Task: estimate the r2SCAN result for SrNi2Sb2 (space group P4/nmm).
Answer: nearest neighbours (Ni–Sb) 2.57 Å and nearest neighbours (Sr–Ni) 3.34 Å